- defective CaTiO3 in the perovskite structure with 1 O vacancy and 2 Ti-site Y per 8 f.u., lowest-energy configuration found, zero stress, space group P1, pseudocubic axes a ≤ b ≤ c, single-domain response at 0 K and constant strain: DFT (LDA) (remark: the same calculation in r2SCAN+rVV10 missed its lab check; the cell is polar, so this may be a frozen ferroelectric's response; r2SCAN+rVV10 overestimates undoped CaTiO3's permittivity) permittivity between fields of ±1 MV/cm (along b) 48.4, polarization induced by 1 MV/cm (along b, in the stiffer sense) 3.95 μC/cm², energy density stored at 1 MV/cm (along b, in the stiffer sense) 1.98 J/cm³, polarization induced by 1 MV/cm (along b, in the softer sense) 4.45 μC/cm², energy density stored at 1 MV/cm (along b, in the softer sense) 2.32 J/cm³